First-principles data

When WCoIr (space group Imma) is calculated with GGA-PBEsol (remark: doubtful: the cell and its end members may not have kept one structure), the energy of mixing from WCo2 and WIr2 in the Fd-3m structure is -107.1 meV/atom.